Simulation summary

amorphous SiO₂ with a surface OH density of 4.1 nm⁻², C atom (in C6H16HfN2; bonded to 3 H and C; one of 2 alike) of the adsorbed product of the step O-H* + O-Hf(NEtMe)3* → (O)2Hf(NEtMe)2* + HNEtMe (earlier: Hf(NEtMe)4 binds at O-H and loses NEtMe as HNEtMe), 0.69 nm⁻² coverage by r2SCAN ΔSCF on r2SCAN+rVV10 geometries (remark: its lab check passed, but had no case like this; one small patch, and a learned potential made the glass; the surface is metastable, as it has a lower form; the product may have lower forms) -> C 1s XPS peak position on a binding-energy scale zeroed at the adsorbate-free surface's vacuum level and calibrated with one measured line 289.82 eV
bare Mo(110), C atom (bonded to O and Ru, and to 3 Mo of the surface) of intact adsorbed RuCpEt(CO)2, coverage 0.89 per nm² by PBEsol ΔSCF on r2SCAN+rVV10 geometries (remark: its lab check passed, but had no case like this) -> binding energy Eb of the carbon 1s level with respect to the Fermi energy after calibration to one experimental line 284.93 eV
adsorbate-free Ru(0001), C atom (bonded to 2 H, N and C; one of 3 alike) of intact adsorbed NEt3, 0.99 nm⁻² coverage by PBEsol ΔSCF on r2SCAN+rVV10 geometries (remark: its lab check passed, but had no case like this) -> binding energy Eb of the carbon 1s level with respect to the Fermi energy after calibration to one experimental line 285.66 eV
amorphous HfO2 with 6.7 OH per nm², C atom (bonded to 2 H, C and S) of intact adsorbed BuSH, coverage 0.84 per nm² by r2SCAN ΔSCF on r2SCAN+rVV10 geometries (remark: its lab check passed, but had no case like this; one small patch, and a learned potential made the glass) -> C 1s XPS peak position on a binding-energy scale zeroed at the adsorbate-free surface's vacuum level and calibrated with one measured line 290.21 eV